## Nb3Si2 [P4/mbm], Ir substituting for Nb (6-fold site), 16.7% Ir
r2SCAN results
remark: doubtful: the average over energy may be far from the value at the Fermi level itself, and can even change the other way
density of states within about 0.4 eV of the Fermi level: 0.583 states/eV per atom

## Ba2AuIn3Al4 intermetallic [#115], neutral In on the Al site (site 2 of 3), 30-atom cell
PBEsol results
density of states within about 0.4 eV of the Fermi level: 0.366 states/eV per atom

## La2Pd3Zn6 intermetallic [#189], (10-10) slab, 13.2 Å film
HSE06 results
remark: doubtful: it includes the strain energy of another functional's geometry
surface energy: 1.05 J/m2

## MgSc6Ir5 intermetallic [#12], Mn atom occupying an Ir lattice site (site 1 of 3), 1 in 10
MACE-MPA-0 (machine-learned potential) results
substitution energy: 2.05 eV

## Sr2CaI6 [C2/m], sheet, 2 layers
HSE06+D3 results
cleavage energy: 0.11 J/m2

## Cu4ZnHgGe2S2Se6 [#8]
PET-OMAD-S (machine-learned potential) results
formation energy: -0.31 eV/atom

## Ag7Cu3 intermetallic [#99]
PET-OMAD-S (machine-learned potential) results
lowest optical phonon at the zone centre (negative if imaginary): 42.79 cm⁻¹

## Cs2CaClI3 [#71]
PBEsol results
lowest optical phonon at the zone centre (negative if imaginary): 12.75 cm⁻¹

## UNi4Sn intermetallic [#216]
PBEsol results
spin polarisation near the Fermi level: 44.46 %
largest spin moment on one atom: 1.018 μB

## aluminum gallium tin telluride Al3GaSn4Te4 [#6]
r2SCAN+D3(BJ) results
volume: 32.4 Å³/atom

## TiMo2Mn intermetallic [#216], Ni atom occupying a Mn lattice site, 1 in 8
r2SCAN results
density of states within about 0.4 eV of the Fermi level: 0.688 states/eV per atom

## scandium iodide ScI3, Lu atom occupying a Sc lattice site in a sheet, 1 in 8
HSE06 results
substitution energy: -0.40 eV

## ScAu2AgGa2 intermetallic [#164], Hf atom occupying a Sc lattice site, 1 in 6
HSE06 results
substitution energy: 0.87 eV

## Y5PdAl4 intermetallic [#123], (110) slab, 7.5 Å film
vdW-DF2 results
remark: doubtful: it includes the strain energy of another functional's geometry
surface energy: 0.98 J/m2

## CoTeO3 [#62]
r2SCAN+rVV10 results
remark: not the ground state
net magnetic moment: 0.60 μB/atom

## Ru3Co4Rh intermetallic [#25]
r2SCAN results
density: 10.80 g/cm³
mean distance to the nearest neighbour: 2.555 Å
lattice constant a: 2.652 Å
lattice constant b: 4.167 Å
lattice constant c: 8.929 Å
mean distance from Rh to its 12 nearest neighbours: 2.577 Å